Computed values

Compound; Space group; Case; Method; Remark; Result
elementary step *SiBr3 → *SiBr2 + *Br over Sc/Si-terminated ScSi(010) (lattice parameters ordered c < a < b); -; -; optB88-vdW//rev-vdW-DF2; not checked against measurements; ΔE_rxn (species adsorbed separately) -1.38 eV
complex of RuOClF3 with Al(CH3)2F formed when RuOF4 and Al(CH3)2Cl exchange ligands in the gas phase; -; S = 0; PW6B95-D3(BJ)//ωB97X-D3(BJ); not checked against measurements; enthalpy relative to the separated reactants at 298 K -165.6 kJ mol⁻¹
a-Al2O3/(-201) β-Ga2O3 heterostructure; -; "Ga atom (bonded to 5 O at 1.95 to 2.23 Å and 1 Ga at 2.61 Å; 1.9 Å from the defect's centre; 2.1 Å into the β-Ga2O3 from the interface) at an O vacancy (charge 0; 0.8 Å into the β-Ga2O3 from the interface) in a stack"; PBEsol ΔSCF on HSE06 geometries; "atoms' shifts narrowly missed their lab check; one small model of the interface; the glass has partly ordered"; "Ga 2p core-level shift relative to the same atom in the defect-free structure -0.23 eV; Ga 2p core-level shift in the initial-state approximation, with respect to the same atom in the absence of the defect 0.30 eV; final-state contribution to the Ga 2p core-level shift relative to the same atom without the defect -0.53 eV"
alpha-Al2O3; R-3c; Mg on Al's site next to Zr on Al's site, charge -1, spin 1/2, about C1 symmetry, nucleus: Al with 6 O at 1.78 to 2.00 Å, 3.62 Å from the atom with the most spin; PBEsol on HSE06 geometries; -; "²⁷Al CQ -6.34 MHz; net spin within the atom's Voronoi cell 0.006 electrons"
the reaction Si2H6* → SiH3SiH2* + H* on Si-terminated CoSi2(111) precovered with 3.6 CO per nm²; -; 1.12 nm² cell; harmonic transition-state theory on r2SCAN+rVV10//rev-vdW-DF2; "the same calculation in rev-vdW-DF2 missed its lab check on clean surfaces' barriers; an adsorbed state may be short-lived"; common logarithm of the rate constant of the back reaction in s⁻¹ per site, at 300 °C and unit coverages 2.6
Si diffusing along the Σ7 (321) grain boundary with symmetric tilt about [-111] in face-centred cubic Al; -; -; r2SCAN; this method missed its lab check; "Em of the substitutional Si–Al vacancy pair along [-111] 0.64 eV; Em of the substitutional Si–Al vacancy pair along [1-45] 0.66 eV; Em of the Si interstitial/interstitialcy along [-111] 0.92 eV; Em of the Si interstitial/interstitialcy along [1-45] 0.92 eV"
V_O + F near the Al2SiO5/GaN(0001) interface; -; GaN(000-1)/a-Al2SiO5, N face, interface 2, distance 1.1 Å into a-Al2SiO5; r2SCAN; "one site in one model; shallow levels aren't counted"; stable charge state for EF from EV to EC in GaN 1 e
amorphous MgSiO3; -; reaction Mg-O + NH3 → Mg-NH2 + H-O of one molecule with one Mg-O bond, at one 1.91 Å bond picked for a low transition state, with the attacked Mg bonded to 5 O, and the leaving O to 1 Si and 2 Mg at angles of 88° and 170° to the bond; PBE0-D3(BJ) on r2SCAN+rVV10 geometries; "barely checked against measurements; a learned potential made the glass; other bonds change too; probably about 0.2 eV too low, to judge by coupled cluster on molecules; the search is unsure in glasses with a metal; includes the molecule's move from another atom, where it may react more easily; the attacked bond doesn't fully break"; activation barrier ΔE‡ referenced to the molecule's most stable precursor state at the bond 1.18 eV
substitutional S on the site of a threefold N with two Al and one Ga neighbours, near the SiO2/polar Al0.25Ga0.75N interface; -; 1.0 Å from the SiO2/N-face Al0.25Ga0.75N(000-1) interface (interface 2), on the Al0.25Ga0.75N side; TASK; "one site in one model; one charge is only metastable; the same calculation in HSE06 missed its lab check"; +1/0 CTL relative to the Al0.25Ga0.75N VBM -0.30 eV
4H-SiC; P6_3mc; B-Ga pair (B_Si–Ga_Si), 4H polytype, charge -1, spin 1/2, on the hexagonal site of Si and the hexagonal site of Si, about C1 symmetry, nucleus: Si with 4 C at 1.89 to 1.90 Å, 1.89 Å from the atom with the most spin; r2SCAN on HSE06 geometries; the isotropic part lacks core polarization; "²⁹Si isotropic hyperfine coupling constant 21.1 MHz; A_dip(²⁹Si) (A∥ = A_iso + 2A_dip) -1.26 MHz"
TiO2 (anatase, (101) surface, no adsorbates); -; ordered monolayer of the carboxylic acid C8H8O2 (R-COOH → RCOO* + H*, R = benzyl, H* on a surface anion), 2-molecule cell, 5.17 molecules/nm²; optB88-vdW on rev-vdW-DF2 geometries; not checked against measurements; monolayer formation energy per molecule from the uncoated substrate and the vapor (negative values favorable) -1.69 eV
(111) facet of In2O3 in the bixbyite structure, hydroxylated to 3.4 bridging OH per nm²; -; "surface O atom (bonded to 2 H and In; donating an H bond to O; 0.5 Å above the adsorbate-free surface's top heavy atom) beside reacted acetylacetone (enol) (split into C5H7O2 (on In) and H (on O)), surface coverage 0.56 nm⁻²"; r2SCAN+rVV10; other products may be lower; "length of the shortest oxygen–hydrogen bond 0.96 angstrom; d_max(O–H) 0.99 angstrom; O-In bond distance 2.26 angstrom; d(H···O) of the donated H-bond 1.67 angstrom"